Computed values

KOCN (Ima2) by r2SCAN shifted to the HSE06 gap => refractive index at long wavelengths 1.58, electronic permittivity 2.51, refractive index at 589 nm 1.60, birefringence at long wavelengths 0.198, birefringence at 589 nm 0.209, Abbe number 54
Sr2AgZn3 (Imm2) by DFT (r2SCAN) => permittivity at 633 nm (ε1) -12, permittivity at 633 nm (ε2) 8.5
CoW(PO₄)₂ (P2₁/m, No. 11) by r2SCAN+U => largest spin moment within a sphere 2.58 μB
Cs₃Au₂O₄ (C2, No. 5) by DFT (r2SCAN) => mean Bader charge (Cs) 0.84 e, mean Bader charge (Au) 0.81 e, mean Bader charge (O) -1.03 e
Na₂NpHfN₄ (P2/m, No. 10) by DFT (r2SCAN) => elastic constant (C11) 339 GPa, elastic constant (C12) 109 GPa, elastic constant (C13) 29.2 GPa, elastic constant (C22) 320 GPa, elastic constant (C23) 29.3 GPa, elastic constant (C33) 145 GPa
La₄O₃N (Cmmm, No. 65) by DFT (r2SCAN) => electrons per atom (filled shells, La 5d) 1.6, band centre from the Fermi level (filled shells, La 5d) -3.13 eV, electrons per atom (filled shells, La 4f) 0.2, band centre from the Fermi level (filled shells, La 4f) -2.97 eV, electrons per atom (filled shells, O 2p) 4.7, band centre from the Fermi level (filled shells, O 2p) -5.19 eV
CrSb₂Se₄ (C2/m, No. 12) by r2SCAN+rVV10 => magnetic moment 0.57 μB/atom
RbCeF₄ (Pnma, No. 62) by r2SCAN+U => nearest neighbours (Ce–F) 2.32 Å, nearest neighbours (Rb–F) 2.72 Å
Mg6AgAl2 (P-62m) by DFT (r2SCAN) => volume 20.1 Å³/atom
ScNpZrO₆ (P4₂nm, No. 102) by DFT (r2SCAN) => sizes of spin moments (with spin-orbit coupling, Np) 1.70 μB, net spin moment (with spin-orbit coupling) 1.88 μB per formula unit
La₂Pd₄AgZn₃ (P4̄m2, No. 115) by DFT (r2SCAN) (remark: metallic, and in good metals electrons carry most of the heat) => bulk over shear modulus 4.87, longitudinal sound speed 3.84 km/s, transverse sound speed 1.54 km/s, mean sound speed 1.75 km/s, Debye temperature 193 K, minimum lattice thermal conductivity 0.53 W/(m K)
Ba2Cu3O6 (P2/m) by DFT (r2SCAN) => bulk over shear modulus 3.43, longitudinal sound speed 4.54 km/s, transverse sound speed 2.08 km/s, mean sound speed 2.34 km/s, Debye temperature 279 K, minimum lattice thermal conductivity 0.77 W/(m K)
MnCo₃ (Immm, No. 71) by DFT (r2SCAN) => formation energy -0.12 eV/atom
Li₂ScAsSe₄ (P2/m, No. 10) by DFT (r2SCAN) => electron effective mass 0.31 m_e
TaV2Sb (Ama2), 121Sb Mössbauer spectrum by DFT (r2SCAN) => isomer shift against InSb (Sb) 3.62 mm/s, quadrupole coupling (Sb) -1.16 mm/s, field gradient Vzz (Sb) 2.63 ×10²¹ V/m², field gradient's asymmetry (Sb) 0.30
Co₄GeAs₃ (Pm, No. 6) by DFT (r2SCAN) => field gradient Vzz (Ge) 8.62 ×10²¹ V/m², field gradient's asymmetry (Ge) 0.81, quadrupole coupling size (Ge) 40.8 MHz, highest NQR line (Ge) 6.43 MHz